Simulation summary

C16H20S2 [P-1], at 4 GPa by CHGNet 0.3.0+D3(BJ) (machine-learned potential) (remark: without LO-TO splitting) => top optical phonon 3179 cm⁻¹
Sr2Zr2N5 [P4/mmm] by GGA-PBEsol (remark: without LO-TO splitting) => top optical phonon 763 cm⁻¹
USi3 [Pm-3m], +1.5% equibiaxial strain in (001), other strain components zero by HSE (remark: without LO-TO splitting) => top optical phonon 305 cm⁻¹
C12H14MnN4O14 [P-1], under an applied pressure of 1 GPa by r2SCAN+rVV10 (remark: without LO-TO splitting) => top optical phonon 3690 cm⁻¹
Ir2PtAl3 [P4/mmm] by SevenNet-l3i5 (machine-learned potential) (remark: without LO-TO splitting) => top optical phonon 399 cm⁻¹
TaCo4Au [F-43m] by MACE-MPA-0 (machine-learned potential) (remark: without LO-TO splitting) => top optical phonon 288 cm⁻¹
Zr2V2B3 [C2/m] by PET-OMAD-S (machine-learned potential) (remark: without LO-TO splitting) => top optical phonon 616 cm⁻¹
V2FeIr9 [P4/mmm] by SevenNet-0 (machine-learned potential) (remark: not the ground state; without LO-TO splitting) => top optical phonon 240 cm⁻¹
Mn2V3Pt2Ni3 [P4/mmm] by GGA-PBEsol (remark: without LO-TO splitting) => top optical phonon 281 cm⁻¹
La3Si4Sn2 [C2/m] by PET-OMat-S (machine-learned potential) (remark: without LO-TO splitting) => top optical phonon 374 cm⁻¹
KLiPb2S3 [Cm] by r²SCAN (remark: without LO-TO splitting) => top optical phonon 392 cm⁻¹
Pd2CuSn [P4/mmm], using the Pd2AgSn cell parameters by r²SCAN (remark: without LO-TO splitting) => top optical phonon 165 cm⁻¹